Relaxed structures from a DFT study of these cases:
- an O vacancy with added 2 H near the interface of orthorhombic Hf0.5Zr0.5O2(100) on amorphous SiO2
- an O vacancy near the interface of orthorhombic Hf0.5Zr0.5O2(100) on amorphous SiO2

They can include metastable forms and reference structures, such as a clean host or a free molecule. Learned potentials proposed many of the starting structures, and made any amorphous part.

A periodic cell (H2Hf25O173Si37Zr25), relaxed in r2SCAN:
262
Lattice="11.3069 0 0 0.0483 11.343 0 0 0 25.8547" pbc="T T T"
O 9.693 8.013 0.006
O 11.19 10.284 0.037
O 6.734 1.082 0.161
O 2.876 6.02 0.169
O 4.945 7.666 0.233
O 7.267 8.858 0.244
O 9.31 1.901 0.279
O 0.341 6.792 0.32
O 4.883 4.137 0.406
O 2.447 10.934 0.368
Zr 2.423 1.857 0.946
Zr 9.116 4.142 0.935
Hf 1.093 4.984 0.936
Hf 3.56 9.323 1.075
Zr 11.31 8.62 1.196
Zr 4.648 5.859 1.303
Zr 6.84 10.706 1.276
Hf 10.47 0.629 1.435
Hf 5.914 2.795 1.362
Hf 8.241 7.426 1.4
O 8.805 10.759 1.738
O 4.258 1.609 1.765
O 10.914 3.712 1.821
O 6.595 6.232 1.882
O 1.879 8.448 1.887
O 7.695 3.349 2.429
O 2.021 3.436 2.419
O 5.332 10.099 2.415
O 0.943 1.111 2.454
O 8.91 5.633 2.574
O 9.922 7.948 2.557
O 6.49 1.048 2.745
O 3.217 5.608 2.675
O 4.189 7.926 2.675
O 11.044 10.255 2.688
O 0.719 6.137 2.939
O 7.495 8.702 2.948
O 5.294 4.046 3.014
O 3.022 10.73 3.007
O 9.793 1.648 3.101
Zr 4.605 0.53 3.616
Zr 0.253 2.875 3.618
Zr 7.089 5.133 3.642
Zr 2.455 7.346 3.642
Zr 9.267 9.732 3.725
Hf 7.954 1.855 4.027
Hf 3.409 4.083 4.006
Hf 10.331 6.318 4.01
Hf 5.666 8.616 3.985
Hf 1.271 10.91 3.978
O 3.446 1.981 4.414
O 10.307 4.263 4.51
O 5.858 6.511 4.547
O 1.278 8.819 4.495
O 8.125 11.171 4.519
O 0.515 1.304 5.025
O 9.625 8.12 5.04
O 5.081 10.367 5.028
O 7.303 3.6 5.078
O 1.657 3.588 5.225
O 2.789 5.848 5.156
O 8.46 5.888 5.233
O 6.19 1.357 5.337
O 4.001 8.089 5.28
O 10.735 10.405 5.266
O 7.079 8.93 5.59
O 4.568 4.174 5.726
O 0.211 6.531 5.712
O 2.477 11.086 5.715
O 9.186 2.058 5.763
Zr 2.325 1.817 6.28
Zr 9.094 4.123 6.305
Zr 4.64 6.281 6.307
Zr 0.116 8.655 6.263
Zr 6.868 10.956 6.288
Hf 10.381 0.655 6.602
Hf 8.188 7.545 6.552
Hf 3.666 9.68 6.61
Hf 5.869 2.952 6.704
Hf 1.389 5.15 6.677
H 6.209 5.114 7.019
H 6.352 7.031 7
O 1.945 8.55 7.126
O 4.148 1.709 7.16
O 10.925 4.037 7.187
O 8.712 10.855 7.16
O 0.841 1.147 7.597
O 9.937 7.958 7.636
O 5.423 10.227 7.636
O 3.195 5.624 7.738
O 7.71 3.381 7.791
O 8.606 5.782 7.822
O 11.071 10.23 7.82
O 1.986 3.396 7.942
O 4.258 7.99 7.88
O 6.553 1.147 7.979
O 7.56 8.636 8.308
O 9.796 1.718 8.446
O 0.759 6.266 8.355
O 3.08 10.818 8.38
O 5.231 3.726 8.57
Zr 2.517 7.434 8.893
Zr 9.254 9.77 8.88
Zr 4.758 0.669 8.959
Zr 0.175 2.88 8.959
Zr 6.918 5.116 8.961
Hf 1.24 10.837 9.15
Hf 10.182 6.416 9.163
Hf 5.725 8.713 9.238
Hf 7.95 1.911 9.368
Hf 3.398 4.019 9.391
O 5.68 6.558 9.565
O 1.225 8.78 9.65
O 10.272 4.354 9.796
O 3.503 1.945 10.016
O 8.303 11.269 9.984
O 0.639 1.214 10.126
O 9.611 8.157 10.216
O 5.187 10.463 10.219
O 2.718 5.833 10.286
O 8.413 5.973 10.409
O 10.73 10.386 10.372
O 7.298 3.697 10.454
O 3.924 8.2 10.546
O 1.592 3.556 10.643
O 6.196 1.451 10.651
O 7.017 8.932 10.925
O 11.29 6.54 11.004
O 4.656 4.304 11.089
O 2.267 10.827 11.146
O 9.175 2.212 11.164
Zr 0.142 8.666 11.441
Zr 2.176 1.54 11.548
Zr 9.055 4.29 11.515
Zr 4.449 6.402 11.456
Hf 10 0.411 11.683
Zr 6.743 10.945 11.683
Hf 8.249 7.569 11.822
Hf 1.236 5.292 11.865
Hf 5.905 3.038 12.144
O 6.389 6.409 12.122
O 1.839 8.195 12.276
Hf 3.36 9.488 12.316
O 10.877 4.006 12.521
O 0.263 1.488 12.637
O 8.472 11.096 12.598
O 3.022 5.811 12.861
O 9.898 8.193 12.88
O 3.479 0.999 12.994
O 8.779 5.823 13.004
O 10.995 10.333 12.953
O 5.164 10.386 13.09
O 6.098 1.26 13.164
O 4.619 7.756 13.188
O 1.899 3.279 13.284
O 7.455 3.818 13.25
Si 0.284 2.885 13.428
O 7.3 8.312 13.518
O 4.542 3.419 13.611
Si 6.117 7.263 13.553
Si 4.8 0.497 13.802
O 0.803 5.864 13.79
Si 10.344 9.284 14.021
Si 7.814 5.169 14.157
O 2.698 9.854 14.17
Si 2.283 6.123 14.347
Si 3.163 3.504 14.407
O 6.484 6.042 14.598
O 0.307 8.709 14.825
O 11.042 2.711 14.888
O 9.211 9.611 15.13
O 2.882 4.88 15.201
O 2.543 7.443 15.216
Si 1.875 8.926 15.189
O 4.76 0.654 15.43
O 2.855 2.338 15.494
O 8.687 4.996 15.5
O 0.37 0.299 15.973
Si 11.071 1.773 16.205
Si 4.1 1.818 16.383
O 5.054 3.142 16.545
O 9.521 7.362 16.456
O 9.517 1.573 16.605
Si 9.219 8.954 16.628
Si 9.412 5.776 16.736
O 1.791 9.554 16.7
O 10.806 5.012 17.055
Si 0.556 10.502 17.146
O 0.551 2.632 17.326
O 7.499 3.075 17.317
O 7.793 9.159 17.427
O 10.458 9.694 17.393
Si 6.038 3.578 17.754
O 3.675 1.387 17.892
Si 8.698 2.167 17.861
Si 11.084 3.812 18.126
O 6.095 5.155 18.149
O 8.636 5.574 18.123
O 0.869 11.337 18.5
O 8.071 0.936 18.684
O 9.734 3.094 18.708
Si 7.082 8.921 18.896
Si 7.333 5.811 19.01
O 5.567 2.744 19.056
O 5.469 9.074 19.186
O 0.661 4.336 19.344
O 7.307 7.384 19.295
Si 4.258 1.846 19.355
O 1.281 6.91 19.689
O 7.805 9.953 19.912
Si 8.448 0.064 19.986
Si 0.32 10.957 19.974
O 0.554 9.379 20.073
O 10.073 11.262 20.095
O 4.721 0.535 20.152
O 3.296 2.662 20.392
O 7.471 5.066 20.43
Si 1.163 5.445 20.373
O 3.09 8.743 20.409
Si 1.556 8.245 20.572
Si 4.697 8.801 20.611
O 2.634 5.106 20.916
O 1.001 0.446 21.131
O 5.081 4.371 21.199
O 7.973 0.882 21.271
Si 3.571 3.914 21.424
O 5.195 7.445 21.351
Si 4.694 0.163 21.733
Si 6.581 4.621 21.701
O 0.189 5.535 21.668
O 5.077 9.937 21.71
O 1.089 7.951 22.101
O 7.216 3.259 22.27
O 3.265 0.416 22.379
Si 7.237 1.663 22.44
Si 1.694 0.659 22.559
O 5.746 1.058 22.571
O 6.498 5.772 22.841
Si 0.462 6.636 22.835
Si 5.465 7.025 22.897
O 3.378 3.683 23.023
O 1.398 2.143 23.14
O 4.089 6.686 23.658
O 10.407 6.8 23.681
O 1.222 10.932 23.671
O 8.098 1.405 23.79
O 6.171 8.226 23.75
O 1.617 6.218 23.869
Si 2.509 2.862 24.122
Si 2.828 6.958 24.674
O 3.31 1.745 24.955
O 2.66 8.489 25.167
Si 7.93 1.917 25.287
Si 10.192 6.468 25.269
Si 5.88 8.691 25.254
Si 1.139 11.113 25.259
O 1.87 3.6 25.473
O 10.683 4.815 25.508
O 7.437 3.421 25.639
O 5.209 10.119 25.637
O 0.593 1.241 25.778
O 8.639 5.924 25.812

A periodic cell (H2Hf25O173Si37Zr25), relaxed in r2SCAN:
262
Lattice="11.3069 0 0 0.0483 11.343 0 0 0 25.8547" pbc="T T T"
O 9.707 8.001 0.015
O 11.21 10.264 0.034
O 6.747 1.068 0.147
O 2.887 6.006 0.161
O 4.954 7.654 0.231
O 9.324 1.88 0.271
O 0.357 6.781 0.316
O 7.277 8.841 0.253
O 4.896 4.125 0.393
O 2.466 10.923 0.369
Zr 2.438 1.842 0.94
Zr 9.13 4.128 0.926
Hf 1.105 4.974 0.939
Hf 3.576 9.312 1.085
Zr 11.332 8.604 1.197
Hf 5.928 2.785 1.35
Zr 4.661 5.845 1.297
Zr 6.854 10.7 1.271
Hf 10.488 0.611 1.426
Hf 8.255 7.411 1.406
O 8.82 10.739 1.735
O 4.273 1.596 1.76
O 10.927 3.688 1.812
O 6.61 6.211 1.872
O 1.898 8.434 1.895
O 0.962 1.094 2.449
O 7.711 3.33 2.414
O 2.031 3.419 2.411
O 5.356 10.084 2.423
O 8.933 5.616 2.561
O 9.943 7.935 2.564
O 6.508 1.032 2.728
O 3.226 5.597 2.668
O 4.211 7.906 2.674
O 11.066 10.242 2.683
O 0.731 6.12 2.937
O 5.306 4.032 2.999
O 7.515 8.669 2.976
O 3.044 10.706 3.009
O 9.81 1.621 3.095
Zr 4.631 0.519 3.616
Zr 0.265 2.856 3.611
Zr 7.113 5.114 3.63
Zr 2.478 7.334 3.651
Zr 9.291 9.717 3.719
Hf 7.97 1.825 4.014
Hf 3.414 4.056 3.984
Hf 10.345 6.313 4.009
Hf 5.673 8.603 3.996
Hf 1.292 10.893 3.974
O 3.445 1.952 4.401
O 10.324 4.253 4.496
O 5.877 6.498 4.54
O 1.275 8.8 4.495
O 8.117 11.125 4.52
O 0.533 1.284 5.02
O 7.338 3.568 5.043
O 5.097 10.363 5.042
O 9.628 8.117 5.058
O 1.669 3.572 5.217
O 2.802 5.816 5.152
O 8.47 5.89 5.196
O 6.203 1.34 5.313
O 3.994 8.093 5.268
O 10.745 10.396 5.263
O 9.202 2.028 5.746
O 4.58 4.134 5.695
O 0.221 6.519 5.718
O 7.027 8.867 5.656
O 2.49 11.057 5.722
Zr 2.33 1.807 6.271
Zr 9.106 4.117 6.268
Zr 4.676 6.195 6.25
Zr 0.121 8.648 6.259
Zr 6.872 10.956 6.288
Hf 10.394 0.648 6.602
Hf 8.193 7.517 6.576
Hf 3.681 9.662 6.608
Hf 5.889 2.962 6.691
Hf 1.408 5.132 6.678
O 1.969 8.533 7.127
O 4.145 1.695 7.151
O 10.959 3.992 7.162
H 6.495 6.617 7.193
O 8.717 10.846 7.158
O 0.858 1.137 7.596
O 9.93 7.973 7.649
O 5.426 10.243 7.664
O 7.754 3.346 7.785
O 3.223 5.622 7.768
O 8.745 5.725 7.764
O 11.085 10.222 7.817
O 2.006 3.39 7.946
O 4.318 7.957 7.929
O 6.561 1.146 7.977
O 0.771 6.267 8.35
O 7.545 8.624 8.333
O 9.811 1.701 8.448
O 3.091 10.806 8.395
O 5.221 3.72 8.551
Zr 6.981 5.079 8.766
H 4.962 6.604 8.831
Zr 4.749 0.723 8.94
Zr 0.174 2.89 8.945
Zr 2.488 7.45 8.891
Zr 9.258 9.781 8.879
Hf 1.244 10.856 9.147
Hf 10.198 6.442 9.173
Hf 5.72 8.85 9.284
Hf 7.954 1.921 9.374
Hf 3.403 4.03 9.402
O 5.594 6.509 9.57
O 1.216 8.789 9.65
O 10.288 4.379 9.791
O 3.503 1.961 10.039
O 8.303 11.277 10.002
O 0.656 1.233 10.121
O 9.624 8.192 10.229
O 2.704 5.863 10.308
O 5.172 10.541 10.254
O 7.299 3.726 10.419
O 8.413 6.023 10.364
O 10.735 10.411 10.366
O 3.962 8.228 10.569
O 6.21 1.486 10.656
O 1.588 3.574 10.651
O 7.012 8.98 10.93
O 11.293 6.565 11.012
O 9.183 2.233 11.144
O 4.626 4.332 11.115
O 2.24 10.831 11.156
Zr 9.027 4.321 11.47
Zr 4.368 6.42 11.539
Zr 0.15 8.698 11.453
Zr 2.163 1.556 11.556
Hf 9.992 0.433 11.672
Zr 6.749 10.995 11.71
Hf 8.25 7.593 11.8
Hf 1.202 5.293 11.878
Hf 5.894 3.068 12.119
O 6.349 6.476 12.073
O 1.857 8.207 12.273
Hf 3.351 9.533 12.342
O 10.849 4.018 12.517
O 0.244 1.5 12.631
O 8.473 11.148 12.625
O 2.976 5.807 12.908
O 9.894 8.207 12.877
O 10.988 10.346 12.95
O 3.453 0.959 13.005
O 8.753 5.847 12.967
O 5.179 10.394 13.113
O 6.073 1.288 13.158
O 7.441 3.837 13.228
O 4.595 7.767 13.243
O 1.875 3.277 13.291
Si 0.254 2.896 13.422
Si 6.113 7.296 13.539
O 7.302 8.335 13.506
O 4.512 3.415 13.607
Si 4.793 0.509 13.811
O 0.756 5.864 13.812
Si 10.33 9.3 14.02
Si 7.807 5.185 14.132
O 2.69 9.85 14.2
Si 3.14 3.499 14.414
Si 2.227 6.112 14.391
O 6.476 6.055 14.56
O 0.291 8.724 14.826
O 11.014 2.715 14.882
O 9.195 9.626 15.126
O 2.838 4.863 15.227
Si 1.855 8.926 15.211
O 2.501 7.433 15.251
O 4.763 0.663 15.437
O 2.841 2.325 15.496
O 8.684 5.015 15.473
O 0.355 0.304 15.969
Si 11.055 1.778 16.198
Si 4.09 1.821 16.388
O 9.508 7.375 16.447
O 5.033 3.152 16.547
O 9.503 1.576 16.6
Si 9.2 8.965 16.623
Si 9.401 5.787 16.719
O 1.765 9.558 16.719
O 10.795 5.024 17.043
Si 0.531 10.514 17.151
O 0.537 2.643 17.314
O 7.485 3.078 17.308
O 7.771 9.162 17.416
O 10.432 9.708 17.394
Si 6.026 3.584 17.75
O 3.672 1.385 17.898
Si 8.686 2.173 17.855
Si 11.072 3.823 18.115
O 6.081 5.161 18.145
O 8.618 5.577 18.1
O 0.789 0.016 18.5
O 8.071 0.939 18.68
O 9.721 3.105 18.698
Si 7.069 8.922 18.889
Si 7.324 5.814 19.001
O 5.564 2.749 19.054
O 5.457 9.071 19.183
O 0.65 4.344 19.334
O 7.302 7.386 19.288
Si 4.26 1.845 19.358
O 1.281 6.912 19.685
O 7.793 9.953 19.901
Si 8.437 0.062 19.982
Si 0.308 10.96 19.976
O 0.56 9.384 20.054
O 10.06 11.251 20.113
O 4.737 0.539 20.155
O 3.295 2.658 20.394
O 7.467 5.064 20.418
Si 1.16 5.447 20.367
O 3.088 8.741 20.418
Si 1.552 8.248 20.568
Si 4.695 8.8 20.614
O 2.63 5.101 20.907
O 0.992 0.444 21.134
O 5.077 4.376 21.196
O 7.951 0.881 21.26
Si 3.568 3.914 21.422
O 5.201 7.446 21.35
Si 4.699 0.163 21.735
Si 6.58 4.621 21.693
O 0.188 5.537 21.665
O 5.079 9.936 21.71
O 1.073 7.959 22.094
O 7.21 3.257 22.263
O 3.264 0.417 22.366
Si 7.233 1.663 22.438
Si 1.695 0.655 22.558
O 5.744 1.055 22.585
O 6.504 5.771 22.834
Si 0.463 6.638 22.831
Si 5.473 7.024 22.896
O 3.376 3.682 23.02
O 1.399 2.136 23.142
O 4.096 6.686 23.656
O 10.411 6.795 23.683
O 1.236 10.919 23.668
O 8.111 1.403 23.776
O 6.183 8.221 23.752
O 1.625 6.223 23.858
Si 2.513 2.854 24.12
Si 2.836 6.954 24.673
O 3.319 1.735 24.946
O 2.666 8.481 25.175
Si 7.945 1.904 25.278
Si 10.202 6.459 25.27
Si 5.892 8.679 25.258
Si 1.158 11.095 25.257
O 1.879 3.588 25.474
O 10.697 4.807 25.507
O 7.453 3.409 25.628
O 5.223 10.107 25.642
O 0.609 1.223 25.773
O 8.651 5.914 25.808

A periodic cell (H2Hf25O173Si37Zr25), relaxed in r2SCAN:
262
Lattice="11.3069 0 0 0.0483 11.343 0 0 0 25.8547" pbc="T T T"
O 9.693 8.013 0.005
O 11.188 10.285 0.037
O 6.733 1.082 0.162
O 2.876 6.021 0.168
O 4.945 7.667 0.233
O 7.267 8.858 0.245
O 9.309 1.9 0.277
O 0.34 6.792 0.319
O 4.883 4.137 0.405
O 2.446 10.935 0.367
Zr 2.423 1.857 0.946
Zr 9.116 4.141 0.933
Hf 1.092 4.984 0.934
Hf 3.559 9.325 1.076
Zr 11.31 8.621 1.195
Zr 4.648 5.86 1.302
Zr 6.84 10.707 1.276
Hf 10.469 0.63 1.434
Hf 5.914 2.795 1.361
Hf 8.241 7.426 1.4
O 8.805 10.76 1.738
O 4.257 1.61 1.765
O 10.914 3.712 1.819
O 6.594 6.233 1.881
O 1.879 8.449 1.886
O 7.695 3.349 2.427
O 2.021 3.436 2.418
O 5.332 10.1 2.415
O 0.943 1.112 2.454
O 8.91 5.634 2.573
O 9.922 7.948 2.556
O 6.49 1.049 2.744
O 3.217 5.609 2.674
O 4.188 7.927 2.675
O 11.044 10.256 2.688
O 0.718 6.137 2.939
O 7.495 8.703 2.948
O 5.294 4.047 3.013
O 3.022 10.731 3.005
O 9.792 1.649 3.1
Zr 4.605 0.531 3.616
Zr 0.253 2.876 3.617
Zr 7.089 5.134 3.641
Zr 2.455 7.347 3.642
Zr 9.267 9.733 3.724
Hf 7.954 1.855 4.026
Hf 3.409 4.083 4.005
Hf 10.331 6.318 4.009
Hf 5.665 8.616 3.984
Hf 1.271 10.91 3.977
O 3.445 1.981 4.413
O 10.306 4.263 4.509
O 5.858 6.511 4.546
O 1.278 8.82 4.494
O 8.125 11.171 4.518
O 0.514 1.304 5.024
O 9.624 8.12 5.039
O 5.081 10.368 5.027
O 7.303 3.6 5.077
O 1.657 3.589 5.224
O 2.789 5.848 5.156
O 8.46 5.889 5.232
O 6.189 1.357 5.337
O 4.001 8.089 5.28
O 10.735 10.405 5.265
O 7.079 8.93 5.59
O 4.568 4.175 5.725
O 0.211 6.532 5.711
O 2.477 11.087 5.714
O 9.186 2.058 5.762
Zr 2.325 1.818 6.279
Zr 9.094 4.124 6.304
Zr 4.641 6.282 6.306
Zr 0.116 8.655 6.262
Zr 6.868 10.957 6.288
Hf 10.381 0.655 6.602
Hf 8.188 7.545 6.551
Hf 3.665 9.681 6.61
Hf 5.869 2.953 6.703
Hf 1.389 5.151 6.677
H 6.21 5.114 7.018
H 6.352 7.031 7.001
O 1.944 8.551 7.126
O 4.148 1.71 7.159
O 10.924 4.038 7.186
O 8.711 10.856 7.159
O 0.841 1.148 7.596
O 9.936 7.959 7.636
O 5.423 10.228 7.635
O 3.195 5.625 7.738
O 7.71 3.382 7.79
O 8.606 5.783 7.821
O 11.071 10.231 7.82
O 1.986 3.396 7.941
O 4.258 7.991 7.88
O 6.553 1.148 7.978
O 7.56 8.637 8.308
O 9.795 1.718 8.445
O 0.759 6.267 8.354
O 3.08 10.819 8.38
O 5.231 3.727 8.569
Zr 2.517 7.435 8.893
Zr 9.254 9.77 8.879
Zr 4.758 0.67 8.958
Zr 0.175 2.881 8.958
Zr 6.917 5.117 8.96
Hf 1.24 10.838 9.149
Hf 10.182 6.416 9.162
Hf 5.725 8.713 9.238
Hf 7.95 1.912 9.368
Hf 3.398 4.02 9.39
O 5.68 6.559 9.565
O 1.225 8.781 9.65
O 10.271 4.355 9.795
O 3.502 1.946 10.015
O 8.302 11.27 9.983
O 0.639 1.215 10.125
O 9.611 8.158 10.216
O 5.187 10.464 10.218
O 2.718 5.834 10.286
O 8.412 5.973 10.408
O 10.73 10.387 10.371
O 7.298 3.698 10.454
O 3.924 8.201 10.546
O 1.592 3.557 10.642
O 6.196 1.452 10.651
O 7.016 8.933 10.925
O 11.29 6.541 11.003
O 4.655 4.304 11.089
O 2.267 10.827 11.146
O 9.175 2.212 11.163
Zr 0.142 8.667 11.441
Zr 2.176 1.541 11.547
Zr 9.055 4.29 11.515
Zr 4.449 6.403 11.455
Hf 10 0.412 11.682
Zr 6.743 10.946 11.682
Hf 8.248 7.569 11.821
Hf 1.236 5.293 11.864
Hf 5.906 3.039 12.143
O 6.389 6.409 12.122
O 1.838 8.196 12.277
Hf 3.359 9.489 12.317
O 10.877 4.007 12.519
O 0.263 1.489 12.636
O 8.472 11.097 12.598
O 3.022 5.813 12.86
O 9.897 8.194 12.879
O 3.479 0.999 12.994
O 8.78 5.824 13.004
O 10.995 10.334 12.953
O 5.164 10.386 13.091
O 6.098 1.261 13.164
O 7.455 3.818 13.25
O 4.619 7.756 13.189
O 1.901 3.281 13.282
Si 0.285 2.887 13.426
O 7.3 8.312 13.518
O 4.543 3.42 13.611
Si 6.117 7.263 13.554
Si 4.8 0.499 13.802
O 0.803 5.865 13.79
Si 10.342 9.285 14.021
Si 7.815 5.169 14.157
O 2.697 9.855 14.172
Si 2.282 6.125 14.347
Si 3.163 3.506 14.406
O 6.486 6.043 14.598
O 0.305 8.711 14.826
O 11.046 2.716 14.886
O 9.208 9.611 15.129
O 2.883 4.882 15.2
O 2.541 7.445 15.217
Si 1.873 8.928 15.191
O 4.759 0.655 15.43
O 2.856 2.341 15.494
O 8.69 4.995 15.5
O 0.368 0.302 15.97
Si 11.074 1.778 16.203
Si 4.099 1.819 16.384
O 5.055 3.141 16.549
O 9.519 7.363 16.457
O 9.52 1.581 16.601
Si 9.216 8.955 16.627
Si 9.411 5.776 16.736
O 1.787 9.558 16.702
O 10.807 5.016 17.058
Si 0.551 10.506 17.145
O 0.555 2.637 17.324
O 7.5 3.073 17.324
O 7.791 9.158 17.426
O 10.453 9.698 17.391
Si 6.039 3.573 17.76
O 3.67 1.388 17.892
Si 8.704 2.167 17.862
Si 11.088 3.814 18.126
O 8.633 5.571 18.122
O 6.093 5.15 18.159
O 0.808 0.003 18.498
O 8.085 0.93 18.682
O 9.739 3.094 18.71
Si 7.082 8.919 18.896
Si 7.333 5.809 19.014
O 5.569 2.733 19.059
O 5.469 9.07 19.186
O 0.666 4.337 19.344
O 7.308 7.383 19.295
Si 4.254 1.841 19.356
O 1.289 6.91 19.69
O 7.803 9.951 19.911
Si 8.45 0.06 19.988
Si 0.321 10.957 19.974
O 4.708 0.526 20.15
O 0.565 9.38 20.061
O 10.074 11.25 20.114
O 3.297 2.66 20.396
O 7.476 5.068 20.435
Si 1.169 5.445 20.374
O 3.095 8.743 20.418
Si 1.56 8.246 20.572
Si 4.702 8.8 20.614
O 2.639 5.105 20.918
O 1.007 0.446 21.129
O 5.087 4.367 21.199
O 7.969 0.884 21.266
Si 3.575 3.913 21.426
O 5.2 7.443 21.353
Si 4.694 0.159 21.732
Si 6.585 4.621 21.704
O 0.192 5.537 21.668
O 5.088 9.935 21.711
O 1.083 7.956 22.098
O 7.222 3.26 22.274
O 3.265 0.403 22.385
Si 7.236 1.664 22.438
Si 1.696 0.657 22.559
O 5.742 1.065 22.564
O 6.499 5.771 22.846
Si 0.461 6.639 22.833
Si 5.468 7.024 22.9
O 3.383 3.684 23.025
O 1.404 2.142 23.138
O 4.089 6.687 23.659
O 10.405 6.8 23.68
O 1.216 10.933 23.67
O 8.094 1.399 23.789
O 6.173 8.226 23.752
O 1.616 6.223 23.867
Si 2.512 2.862 24.122
Si 2.828 6.961 24.674
O 3.312 1.745 24.956
O 2.66 8.49 25.168
Si 7.929 1.916 25.285
Si 10.191 6.468 25.268
Si 5.88 8.692 25.255
Si 1.137 11.114 25.259
O 1.871 3.601 25.472
O 10.683 4.815 25.507
O 7.437 3.421 25.637
O 5.208 10.12 25.637
O 0.593 1.242 25.778
O 8.639 5.924 25.811
